Computed values

Compound  Symmetry  System  Method  Calculated bandgap energy [eV]
CsO  Cmce  uniaxial strain ε = +1.5% along [010]  DD-r²SCANH+SOC  4.81